Computed values

Within DFT-r2SCAN, Ga6AlP3Bi4 (R3m) is found to have a volume of 26.7 Å3/atom.
AgGeSeS2 (C2/m) was studied in r²SCAN+D3(BJ), where its volume equals 23.0 Å3/atom.
Within EAM (force field), W4Ta (P-1) is found to have a volume of 16.2 Å3/atom.
SnAg5 (R32) (under biaxial strain of +1.2% in the (10-10) plane) was studied in PET-OMAD-S (machine-learned potential), where its volume equals 17.7 Å3/atom.